First-principles data

formula & case & theory & remark & result \\
\hline
wurtzite-structure Al$_{0.75}$Sc$_{0.25}$N containing 4.17 at.% zinc and 4.17 at.% hafnium relative to total cations & zero stress, one Al$_{32}$Sc$_{12}$Hf$_{2}$Zn$_{2}$N$_{48}$ SQS supercell, coherent switching path through the planar layered-hexagonal structure & r2SCAN+rVV10 & - & volume per cation site (at the transition state) 21.90 Å³; c/a ratio (at the transition state) 1.291; calculated band gap (at the transition state) 2.25 eV \\
cation-substituted wurtzite AlN with 25 Mg and 25 Zr atoms per 100 cation sites and the dopants filling neighboring c-plane layers one at a time & mechanically free, Al$_{24}$Mg$_{12}$Zr$_{12}$N$_{48}$ cell, homogeneous polarity inversion along the layered hexagonal pathway & r2SCAN+rVV10 & - & volume per cation site (at the transition state) 23.66 Å³; c/a ratio (at the transition state) 1.343; calculated band gap (at the transition state) 2.63 eV \\
polar orthorhombic (Pca21) ZrO$_{2}$ with Sr on 6.25% of the cation sites and compensating vacancies on 3.12% of the O sites & (001) epitaxial film, biaxial strain of -2%, alloy modelled by one Zr$_{30}$Sr$_{2}$O$_{62}$ SQS, spatially uniform switching by oxygen transit through the metal planes, via Pbcm & r2SCAN+rVV10 & - & volume per cation site (at the transition state) 33.33 Å³; calculated band gap (at the transition state) 3.62 eV \\
polar Pca2₁ phase of ZrO$_{2}$ with 12.5 cat.% Al and compensating vacancies on 3.12% of O sites, the Al filling adjacent cation planes perpendicular to b in turn & stress-free Zr$_{28}$Al$_{4}$O$_{62}$ supercell, lowest-barrier unconstrained polarization reversal pathway found in 32 f.u. & r2SCAN+rVV10 & the polar phase is strongly distorted & volume per cation site (at the transition state) 33.20 Å³; calculated band gap (at the transition state) 4.07 eV \\